crystal  theory  remark  segregation energy relative to the most stable site in bulk Rh (negative = favourable) [eV]
F transport along the Σ9 (221) symmetric [11̄0]-tilt grain boundary in face-centered cubic Rh  r²SCAN  this method missed its lab check  -1.23